Formula; System; Method; Remark; Result
fluorinated bixbyite Y₂O₃(111) surface (3.1 bridging F/nm²); Cl atom (bonded to 3 Y of the surface) of reacted MoO2Cl2 (split into ClMoO2 (on O and Y) and Cl (on Y)), surface concentration Γ = 0.52 nm⁻²; HSE06 ΔSCF on r2SCAN+rVV10 geometries; "its lab check passed, but had no case like this; other products may be lower"; Cl 2p3/2 core-level binding energy (CLBE, from the surface's pre-adsorption vacuum level, aligned to one measured peak) 203.05 eV
Si(100)-(2×1):Cl with Cl–Si–Si–Cl dimers; "surface Cl atom (bonded to Ti of the adsorbate; 0.8 Å below the adsorbate-free surface's top heavy atom) beside reacted Ti(OMe)4 (turned into C4H12ClO4Ti (with Cl from the slab, on Si)), surface concentration Γ = 0.85 nm⁻²"; PBEsol ΔSCF on r2SCAN+rVV10 geometries; "its lab check passed, but had no case like this; other products may be lower"; Cl 2p3/2 core-level binding energy (CLBE, from the surface's pre-adsorption vacuum level, aligned to one measured peak) 203.53 eV
NH-terminated TiN(111) (1 ML of NH on the sites of the next N layer); "Cl atom (no bond to the surface; accepting 3 H bonds from N) of reacted HCl (split into Cl (with no bond to the surface) and H (on N)), surface concentration Γ = 1.08 nm⁻²"; PBEsol ΔSCF on r2SCAN+rVV10 geometries; "its lab check passed, but had no case like this; an idealized termination; other products may be lower"; Cl 2p3/2 core-level binding energy relative to EF (calibrated against one experimental peak) 197.11 eV
bare 4H-SiC(112̄0); "Cl atom (in C2H6ClSi; bonded to Si, and to Si of the surface) of reacted SiMe3Cl (split into C2H6ClSi (on C and Si) and CH3 (on Si)), surface concentration Γ = 0.93 nm⁻²"; PBEsol ΔSCF on r2SCAN+rVV10 geometries; "its lab check passed, but had no case like this; other products may be lower"; Cl 2p3/2 core-level binding energy (CLBE, from the surface's pre-adsorption vacuum level, aligned to one measured peak) 205.79 eV
clean (010) face of orthorhombic NiSi (Pnma, shortest axis b); Cl atom (bonded to Si) of intact adsorbed SiMe2Cl2, surface concentration Γ = 0.89 nm⁻²; PBEsol ΔSCF on r2SCAN+rVV10 geometries; "its lab check passed, but had no case like this; the thin slab distorts; the surface is metastable, as it has a lower form; at best metastable, as a reacted form is lower"; Cl 2p3/2 core-level binding energy relative to EF (calibrated against one experimental peak) 200.34 eV
(0001) face of hexagonal-phase La₂O₃ after hydroxylation, with OH at an areal density of 10.0 nm⁻²; Cl atom (bonded to 3 La of the surface) of reacted Cl2 (split into 2 × Cl (on La)), surface concentration Γ = 0.83 nm⁻²; r2SCAN ΔSCF on r2SCAN+rVV10 geometries; "its lab check passed, but had no case like this; one of several forms of this termination; the surface is metastable, as it has a lower form; other products may be lower; a little less sure, as it converged slowly"; Cl 2p3/2 core-level binding energy (CLBE, from the surface's pre-adsorption vacuum level, aligned to one measured peak) 202.07 eV
AlN(0001) surface with 3/4 of the topmost Al atoms terminated by OH and the remaining 1/4 by H₂O; "Cl atom (in ClH2Si; bonded to Si; accepting 2 H bonds from O) of reacted SiH2Cl2 (split into ClH2Si (on O) and Cl (with no bond to the surface)), surface concentration Γ = 1.00 nm⁻²"; r2SCAN ΔSCF on r2SCAN+rVV10 geometries; "its lab check passed, but had no case like this; the slab has an unscreened polarization field; the surface is metastable, as it has a lower form; the slab's own field lowers the top's lines by roughly 0.55 eV against the substrate's; other products may be lower"; Cl 2p3/2 core-level binding energy (CLBE, from the surface's pre-adsorption vacuum level, aligned to one measured peak) 204.36 eV
zinc-blende ZnS(110) with mixed molecular and dissociated H₂S, one per top Zn, one third as SH and H; "Cl atom (in Cl4Hf; bonded to Hf, and to Zn of the surface) of reacted HfCl4 (turned into Cl4H2HfS (with H2S from the slab, on S and Zn)), surface concentration Γ = 0.82 nm⁻²"; r2SCAN ΔSCF on r2SCAN+rVV10 geometries; "its lab check passed, but had no case like this; the surface is metastable, as it has a lower form; other products may be lower"; Cl 2p3/2 core-level binding energy (CLBE, from the surface's pre-adsorption vacuum level, aligned to one measured peak) 203.62 eV
bare GaN(10-10); "Cl atom (bonded to Zr, and to Ga of the surface; one of 4 alike) of intact adsorbed ZrCl4, coverage 1.01 per nm²"; r2SCAN ΔSCF on r2SCAN+rVV10 geometries; its lab check passed, but had no case like this; Cl 2p3/2 core-level binding energy (CLBE, from the surface's pre-adsorption vacuum level, aligned to one measured peak) 204.12 eV
bare monoclinic HfO2(-111); Cl atom (bonded to 2 Hf of the surface) of reacted SiMe2Cl2 (split into C2H6ClSi (on Hf and O) and Cl (on Hf)), coverage 0.76 per nm²; PBEsol ΔSCF on r2SCAN+rVV10 geometries; "its lab check passed, but had no case like this; other products may be lower"; Cl 2p3/2 core-level binding energy (CLBE, from the surface's pre-adsorption vacuum level, aligned to one measured peak) 203.63 eV
clean Cu₂O(111) surface; Cl atom (bonded to Cu of the surface) of reacted SiH2Cl2 (split into ClH2Si (on Cu and O) and Cl (on Cu)), surface concentration Γ = 0.81 nm⁻²; r2SCAN ΔSCF on r2SCAN+rVV10 geometries; "its lab check passed, but had no case like this; another termination may be more stable; the surface is metastable, as it has a lower form; includes a rearrangement of the slab; other products may be lower"; Cl 2p3/2 core-level binding energy (CLBE, from the surface's pre-adsorption vacuum level, aligned to one measured peak) 203.35 eV
hydroxylated wurtzite ZnO(0001) with a bridging OH density of 5.6 × 10¹⁴ cm⁻²; "Cl atom (in Cl4Ta; bonded to Ta, and to Zn of the surface) of reacted TaCl5 (split into Cl4Ta (on O and Zn) and Cl (on Zn)), surface concentration Γ = 0.92 nm⁻²"; HSE06 ΔSCF on r2SCAN+rVV10 geometries; "its lab check passed, but had no case like this; the slab has an unscreened polarization field; the slab's own field lowers the top's lines by roughly 0.2 eV against the substrate's; other products may be lower"; Cl 2p3/2 core-level binding energy (CLBE, from the surface's pre-adsorption vacuum level, aligned to one measured peak) 201.77 eV
pristine am-Al₂O₃ surface; Cl atom (bonded to Al) of intact adsorbed AlCl3, surface concentration Γ = 0.90 nm⁻²; r2SCAN ΔSCF on r2SCAN+rVV10 geometries; "its lab check passed, but had no case like this; one small patch, and a learned potential made the glass; partly dissociated, with a bond stretched by over 18%; a bond of the surface opens"; Cl 2p3/2 core-level binding energy (CLBE, from the surface's pre-adsorption vacuum level, aligned to one measured peak) 204.93 eV
clean InP(110) surface; Cl atom (bonded to In of the surface) of reacted SiH2Cl2 (split into ClH2Si (on P) and Cl (on In)), surface concentration Γ = 0.68 nm⁻²; PBEsol ΔSCF on r2SCAN+rVV10 geometries; "its lab check passed, but had no case like this; other products may be lower"; Cl 2p3/2 core-level binding energy (CLBE, from the surface's pre-adsorption vacuum level, aligned to one measured peak) 202.62 eV
bare W(110) slab; "Cl atom (bonded to Ta, and to W of the surface; one of 2 alike) of intact adsorbed TaCl5, surface concentration Γ = 0.88 nm⁻²"; r2SCAN ΔSCF on r2SCAN+rVV10 geometries; "its lab check passed, but had no case like this; partly dissociated, with a bond stretched by over 18%; at best metastable, as a reacted form is lower"; Cl 2p3/2 core-level binding energy relative to EF (calibrated against one experimental peak) 199.22 eV
p(2×2) asymmetric-dimer reconstruction of clean Ge(100); Cl atom (bonded to Ge of the surface) of the adsorbed product of the step AlCl3 → AlCl2* + Cl*, surface concentration Γ = 0.78 nm⁻²; r2SCAN ΔSCF on r2SCAN+rVV10 geometries; "its lab check passed, but had no case like this; the product may have lower forms"; Cl 2p3/2 core-level binding energy (CLBE, from the surface's pre-adsorption vacuum level, aligned to one measured peak) 203.04 eV
clean CoSi₂(111) with the surface stacking sequence Si/Co/Si; Cl atom (bonded to Si of the surface) of reacted WCl6 (split into Cl5W (on Co and Si) and Cl (on Si)), surface concentration Γ = 0.91 nm⁻²; PBEsol ΔSCF on r2SCAN+rVV10 geometries; "its lab check passed, but had no case like this; other products may be lower"; Cl 2p3/2 core-level binding energy relative to EF (calibrated against one experimental peak) 198.34 eV
bare Ru(0001) slab; "Cl atom (bonded to Si, and to Ru of the surface; one of 2 alike) of intact adsorbed SiMeCl3, surface concentration Γ = 0.99 nm⁻²"; RPBE ΔSCF on r2SCAN+rVV10 geometries; "its lab check passed, but had no case like this; at best metastable, as a reacted form is lower"; Cl 2p3/2 core-level binding energy relative to EF (calibrated against one experimental peak) 200.33 eV